Crystal, Symmetry, Theory, Remark, Highest zone-center phonon [cm⁻¹]
MoCo3B2, #191, GGA-PBEsol, without LO-TO splitting, 779
FrK2AgAu2As2, #12, PET-MAD-S 1.6+D3(BJ) (machine-learned potential), without LO-TO splitting, 224
VRuPd2, P4/mmm, PET-OMat-S (machine-learned potential), without LO-TO splitting, 221
Mn2Rh3Bi, #164, PET-OMat-S (machine-learned potential), without LO-TO splitting, 204